DFT results

Calculations on a two-dimensional structure of Cd1 F2 (+0.8% uniaxial strain along a shortest lattice vector) with PBE yield an electron affinity χ of 4.9 eV. With r2SCAN, we obtain for a two-dimensional structure of S1 Se1 W1 (remark: doubtful) an electron affinity χ of 4.2 eV. With HSE06, we obtain for a sheet of InSbTe2Se (on the lattice of BiSbTe2Se) (remark: doubtful) an electron affinity χ of 5.0 eV.